DFT results

According to GLLB-SC, Ga2AlP3 (space group P3m1) (on the lattice of Ga2AlAs3) has a calculated VBM–CBM gap of 1.86 eV.